r²SCAN run on LaNiCu2 [R3m] finished: interband ε2 at 0.5 eV = 84, interband ε2 at 0.75 eV = 56, interband ε2 at 1 eV = 30, interband ε2 at 1.25 eV = 24, interband ε2 at 1.5 eV = 26, interband ε2 at 2 eV = 16